Calculated properties

a MgCd₂Se₃(112̄0) slab (P3̄m1) (7.9 Å film) was studied in MS0, where its calculated Eg (direct) equals 0.778 eV. Within HSE06+D3, a two-dimensional (2D) nanosheet of ordered MoS₁.₅Te₀.₅ (C2/m) (2 layers) is found to have a calculated Eg (direct) of 1.889 eV. Within LDA, an Al₂Te₃(010) slab (Cc) (19.0 Å film) is found to have a calculated Eg (direct) of 1.276 eV. In the lab, bulk Al2Te3 (hexagonal, P63mc) shows a band gap of 2.3 eV. Within HISS+SOC, a BaScCuTe₃(010) slab (P2₁/m) (8.5 Å film) is found to have a calculated Eg (direct) of 2.197 eV. The (100) surface of SrBe2PAs (I4mm) (3.7 Å film) was studied in HSE06 (remark: doubtful: the cells may differ in a second way, such as a distortion that only some of them made, so their differences needn't come from the stated change), where its calculated Eg (direct) equals 2.094 eV. a Cs₂CaClI₃(010) slab (Immm) (12.1 Å film) was studied in HSEsol, where its calculated Eg (direct) equals 4.767 eV. a Mg₂C(110) slab (Fm3̄m) (7.7 Å film) was studied in HSE06, where its calculated Eg (direct) equals 0.912 eV. a MgZn₂Se₃(100) slab (I4̄m2) (6.1 Å film) was studied in r2SCAN+D3(BJ), where its calculated Eg (direct) equals 2.560 eV.